First-principles data

HSE06 run on monoclinic HfO2 (P21/c), In on Hf's site next to N on O's site, charge +1, spin 1/2, on the O site with 3 Hf at a mean 2.08 Å, about C1 symmetry, nucleus: Hf with 6 O at 2.05 to 2.24 Å and 1 N at 2.25 Å, 2.25 Å from the atom with the most spin (remark: the isotropic part lacks core polarization) finished: isotropic ¹⁷⁷Hf hyperfine coupling a = -16.5 MHz, axial ¹⁷⁷Hf hyperfine coupling b (A∥ = a + 2b) = -0.84 MHz
r2SCAN+rVV10 on rescaled r2SCAN geometries run on NbC (Fm-3m, No. 225), fluorine interstitial (F_i), ground-state site, F source gas: F2 (remark: not checked against measurements; the defect's cell may have distorted, which slightly raises its energy) finished: solution energy (without zero-point energy) = 1.25 eV, solution energy (with zero-point energy from r2SCAN) = 1.27 eV
r2SCAN with a full core hole run on amorphous GaZnO_x (Ga/Zn = 1/1), O atom (neighbours Ga at 1.82 Å (which has 4 O), Ga at 1.94 Å (3 O), Ga at 1.96 Å (5 O); 2.8 Å from the defect) at an O vacancy (charge 0; the missing O was bonded to 3 Ga; nearest metals Ga at 1.5 Å, Ga at 1.7 Å, Ga at 2.7 Å, Zn at 3.1 Å and Zn at 3.2 Å), broadening width 1 eV, energies corrected to reproduce the experimental peak in ZnO (remark: not checked against measurements; a learned potential made the glass) finished: peak cross-section of the O K-edge absorption (1st of 3 peaks) = 1.16 Mb, peak cross-section of the O K-edge absorption (2nd of 3 peaks) = 0.58 Mb, peak cross-section of the O K-edge absorption (3rd of 3 peaks) = 0.44 Mb
PBEsol run on β-Si3N4(0001) with NH2 and NH coverages of 6.0 and 6.0 nm⁻², band of the Si-N stretch of NH2 bonded to Hf and Si (4 modes per cell) at the reacting site after the step N-HfCl3* + N2H4 → N-HfCl2(NHNH2)* + HCl (earlier: HfCl4 binds at N-H and loses Cl as HCl), 1.5 nm² supercell (remark: the product may have lower forms) finished: mean length of the stretching bonds = 1.765 Å